DFT results

cadmium iodide, 2D form by WC → conduction band minimum below the vacuum level 3.7 eV
WTeSe, 2D form by HSE03 → conduction band minimum below the vacuum level 3.3 eV
BiSbS3, sheet, +3% biaxial strain in its plane by SCAN (remark: doubtful) → conduction band minimum below the vacuum level 5.6 eV
SnGeRhVS6, 2D form by DFT-r2SCAN (remark: doubtful) → conduction band minimum below the vacuum level 4.0 eV
ZrPtS2Se2, 2D form, uniaxial ε = +1.5% along the shortest lattice translation by DFT-PBEsol (remark: doubtful) → conduction band minimum below the vacuum level 5.2 eV
MnBiSbSe4, sheet by DFT-PBEsol → conduction band minimum below the vacuum level 4.8 eV
BiSbTe3, 2D form, biaxial in-plane strain ε = +1% by DFT-PBEsol → conduction band minimum below the vacuum level 4.5 eV
GeSSe, 2D form by MS2 (remark: doubtful) → conduction band minimum below the vacuum level 5.4 eV